First-principles data

Task: estimate the HSE06+SOC result for hafnium zirconium sulfide (HfZr3S8) (space group R-3m).
Answer: thermopower of the undoped material at 900 K assuming DOS-proportional scattering -429 μV K⁻¹

Q: What does DFT-r2SCAN give for barium lanthanum copper sulfide (BaLaCuS3) (space group Pnma) (at a temperature of 300 K)?
A: The cutoff frequency for 50% of the phonon heat transport in 100 nm grains is 49 1/cm and the cutoff frequency for 90% of the phonon heat transport in 100 nm grains is 110 1/cm.

Q: What does r2SCAN+U and HSE06 give for cesium cobalt fluoride (Cs2CoF6) (space group Fm-3m)?
A: The high-frequency relative permittivity is 2.21, the ε_0 − ε_∞ is 2.61, the optical refractive index is 1.49, the birefringence δ is 0.000, the optical reflectivity at photon energies below E_g is 0.038 and the electronic polarisability is 12.1 Å³ per formula unit.

Task: estimate the DFT-r2SCAN result for barium hafnium oxide (Ba2HfO4) (space group I4/mmm) (at a temperature of 300 K).
Answer: median free path of the heat carriers 26 nm, median phonon group velocity (heat-carrying modes) 2.7 km s⁻¹ and thermal-conductivity-weighted median phonon lifetime 8.5 ps

Q: What does DFT-r2SCAN give for magnesium gallium oxide (MgGa2O4) (space group R3m)?
A: The max. longitudinal piezo coefficient e is 0.35 C m⁻², the maximum longitudinal piezoelectric strain constant is 1.5 pC/N, the highest shear-mode piezoelectric charge coefficient is 2.8 pC/N, the magnitude of the hydrostatic piezoelectric strain constant is 0.5 pC/N, the maximum longitudinal g coefficient is 16.2 mV m/N and the largest squared electromechanical coupling coefficient for thickness vibration is 0.4 %.

Task: estimate the DFT-r2SCAN result for BaO9Si3Sn (space group P-6c2) (remark: signs depend on the cell's orientation).
Answer: piezoelectric strain coefficient d22 1.5 pC/N

Task: estimate the DFT-HSE06 result for hafnium zirconium oxide (HfZrO4) (space group I4_1/a).
Answer: high-frequency relative permittivity 4.52, optical refractive index 2.13, birefringence δ 0.099, optical reflectivity at photon energies below E_g 0.130 and electronic polarisability 8.66 Å³ per formula unit

Task: estimate the DFT-HSE06 result for rubidium scandium chloride (Rb3ScCl6) (space group Fm-3m).
Answer: high-frequency relative permittivity 2.45, optical refractive index 1.56, birefringence δ 0.000, optical reflectivity at photon energies below E_g 0.048 and electronic polarisability 25.6 Å³ per formula unit